{"compound": "OH-covered SiO2 (101) surface (α-cristobalite model) with 4.9 (Si-O)3Si-OH groups per nm²", "system": "etch step (*NH)3SiF + CH3F(g) → (*NH)2SiF2 + *NH(CH3) (CH3F breaking the Si-N back bond; NH in place of three of the site's O neighbours), A = 1.63 nm² per surface cell", "method": "ωB97M-V//r2SCAN+rVV10 with a CCSD(T) cluster correction", "remark": "not checked against measurements", "adsorption energy of the reactant in the initial state, negative when bound [eV]": -0.38, "ΔE_rxn (separated reactants → product) [eV]": -0.58}
{"compound": "(2×1) phase of H-covered Si(001)", "system": "reaction Si2H6(g) + H* → Si2H5* + H2(g) (exchange with a surface group; the molecule's Si atom gives one of its own H atoms to the leaving group, and takes the surface's) at a surface Si atom, lateral cell area of 2.36 nm²", "method": "HSE06-D3(BJ)//r2SCAN+rVV10", "remark": "not checked against measurements", "ΔE_ads before reaction (negative if bound) [eV]": -0.53, "overall reaction energy, from separated reactants to separated products [eV]": -0.49, "reaction energy ΔE, separated reactants → adsorbed products (before desorption) [eV]": -0.57, "product desorption energy [eV]": 0.08}